Simulation summary

Compound  Space group  Method  Plasma frequency [eV]  Rms Fermi velocity [×10⁵ m/s]  Resistivity times mean free path [×10⁻¹⁶ Ω m²]  Lowest plasma frequency [eV]  Highest plasma frequency [eV]  Resistivity times mean free path along best axis [×10⁻¹⁶ Ω m²]
Sc8Ge3Te4Se  R-3m  r2SCAN  3.09  5.12  27.1  2.70  3.26  25.0